Computed values

SnGeSi6 (P-42m) (-2.4% biaxial strain in the (001) plane) was studied in r²SCAN, where its softest optical mode frequency at q = 0 (negative if unstable) equals 87.24 cm⁻¹. Within PET-OMat-S (machine-learned potential), Ni2SiO4 (Fd-3m) is found to have a softest optical mode frequency at q = 0 (negative if unstable) of 156.7 cm⁻¹. Within GAM, AgIn3Sb2Te2 (P-4m2) (+3% biaxial strain in the (001) plane) is found to have a softest optical mode frequency at q = 0 (negative if unstable) of 29.29 cm⁻¹. YLaO₃ (R32) was studied in r²SCAN, where its softest optical mode frequency at q = 0 (negative if unstable) equals 118.0 cm⁻¹, its average lattice thermal conductivity at 300 K equals 5.394 W/(m K), its lattice thermal conductivity κ_⊥ (normal to c) at 300 K equals 5.916 W/(m K), its c-axis lattice thermal conductivity at 300 K equals 4.351 W/(m K) and its isotropic average of the lattice thermal conductivity tensor at 300 K in the absence of isotopic disorder equals 5.395 W/(m K). cubic HfO₂ was studied in WC, where its softest optical mode frequency at q = 0 (negative if unstable) equals 255.5 cm⁻¹. Within PBEsol, CdZn7Te8 (P3m1) is found to have a softest optical mode frequency at q = 0 (negative if unstable) of 18.83 cm⁻¹. NaSr₂LaSe₄ (P2/m) (on the lattice of NaSr2LaS4) was studied in PBEsol, where its softest optical mode frequency at q = 0 (negative if unstable) equals 55.87 cm⁻¹. CsSrCO₃F (P6̄m2) was studied in PBEsol, where its softest optical mode frequency at q = 0 (negative if unstable) equals 88.79 cm⁻¹, its average high-frequency dielectric constant equals 2.602, its direction-averaged n(0) equals 1.613 and its extraordinary minus ordinary refractive index equals -0.110. HfZrMoCo (P4mm) (on the lattice of HfZrMoRh) was studied in r²SCAN, where its softest optical mode frequency at q = 0 (negative if unstable) equals 90.64 cm⁻¹. Ir₅Al₄Ge (P4/mmm) (+2% uniaxial strain along [110], other dimensions held) was studied in PBEsol, where its softest optical mode frequency at q = 0 (negative if unstable) equals 24.51 cm⁻¹. W₈NbMo (P1̄) (-1.5% biaxial strain in the (001) plane) was studied in r²SCAN, where its softest optical mode frequency at q = 0 (negative if unstable) equals 140.6 cm⁻¹. NbIr₃ (P6₃/mmc) (on the lattice of WIr3) was studied in r²SCAN, where its softest optical mode frequency at q = 0 (negative if unstable) equals 118.6 cm⁻¹. Zr₂VTiSi₄ (Pm) was studied in MACE-MPA-0 (machine-learned potential), where its softest optical mode frequency at q = 0 (negative if unstable) equals 128.7 cm⁻¹. BaSr₃SbBr₅ (Imm2) (-2.4% biaxial strain in the (010) plane, other dimensions held) was studied in r²SCAN, where its softest optical mode frequency at q = 0 (negative if unstable) equals 36.95 cm⁻¹, its average high-frequency dielectric constant equals 3.990 and its direction-averaged n(0) equals 1.997. MgZn5O6 (P-3m1) (at 6 GPa) was studied in r²SCAN+D3(BJ)-ATM, where its softest optical mode frequency at q = 0 (negative if unstable) equals 74.78 cm⁻¹, its average high-frequency dielectric constant equals 4.312, its direction-averaged n(0) equals 2.076 and its extraordinary minus ordinary refractive index equals -0.018. ordered Rb₁.₅K₀.₅S (P4̄m2) was studied in PET-OMat-S (machine-learned potential), where its softest optical mode frequency at q = 0 (negative if unstable) equals 41.01 cm⁻¹, its average lattice thermal conductivity at 300 K equals 1.292 W/(m K), its lattice thermal conductivity κ_⊥ (normal to c) at 300 K equals 1.326 W/(m K), its c-axis lattice thermal conductivity at 300 K equals 1.223 W/(m K) and its isotropic average of the lattice thermal conductivity tensor at 300 K in the absence of isotopic disorder equals 1.294 W/(m K). HfTiCu (I4mm) (+1.5% uniaxial strain along [100]) was studied in PBEsol, where its softest optical mode frequency at q = 0 (negative if unstable) equals 138.4 cm⁻¹. Within BLYP+D3, F (R-3m) (at 4.5 GPa) is found to have a softest optical mode frequency at q = 0 (negative if unstable) of 92.72 cm⁻¹. Mg₂AuAg (I4̄m2) was studied in PET-OMAD-S (machine-learned potential), where its softest optical mode frequency at q = 0 (negative if unstable) equals 93.68 cm⁻¹. Within PBEsol, Ga4NSb3 (Pmm2) is found to have a softest optical mode frequency at q = 0 (negative if unstable) of 28.84 cm⁻¹. ZrNI (P4/nmm) was studied in r²SCAN+D3(BJ), where its softest optical mode frequency at q = 0 (negative if unstable) equals 18.81 cm⁻¹. Within r²SCAN, K2YBiS4 (P2/m) (+0.75% uniaxial strain along [100]) is found to have a softest optical mode frequency at q = 0 (negative if unstable) of 53.96 cm⁻¹. GaAl3As2PSb (Pm) (+1% biaxial strain in the (001) plane) was studied in PET-OMAD-S (machine-learned potential), where its softest optical mode frequency at q = 0 (negative if unstable) equals 52.61 cm⁻¹. La₂CdCuSi₂ (P6̄m2) was studied in HSE06, where its softest optical mode frequency at q = 0 (negative if unstable) equals 58.13 cm⁻¹. Within EAM (force field), Au₄Al₃ (I4/mmm) (+5.4% shear strain between [110] and [001]) (remark: doubtful: it relaxed to a cell whose proportions differ from the given one's by over 8%) is found to have a softest optical mode frequency at q = 0 (negative if unstable) of 40.35 cm⁻¹. SrCuAsF (P4/nmm) was studied in PBEsol, where its softest optical mode frequency at q = 0 (negative if unstable) equals 56.89 cm⁻¹. ordered SnS₁.₅Se₀.₅ (P1̄) (+1.6% biaxial strain in the (100) plane) was studied in CHGNet 0.3.0+D3(BJ) (machine-learned potential), where its softest optical mode frequency at q = 0 (negative if unstable) equals 47.96 cm⁻¹. LaScNi₂Sn₂ (P3̄m1) (at 1 GPa) was studied in PET-OMAD-S (machine-learned potential), where its softest optical mode frequency at q = 0 (negative if unstable) equals 78.16 cm⁻¹. Within LDA, CaZnSn (P63mc) (at 1 GPa) is found to have a softest optical mode frequency at q = 0 (negative if unstable) of 94.39 cm⁻¹. Within SOGGA, PtPdSn4 (P4/mmm) is found to have a softest optical mode frequency at q = 0 (negative if unstable) of 70.53 cm⁻¹. Au₂AgZn (P4/mmm) was studied in HSE06, where its softest optical mode frequency at q = 0 (negative if unstable) equals 64.35 cm⁻¹. Within HSE06, LaSc₃S₄ (Pm3̄m) (+1.5% biaxial strain in the (001) plane) is found to have a softest optical mode frequency at q = 0 (negative if unstable) of 88.97 cm⁻¹.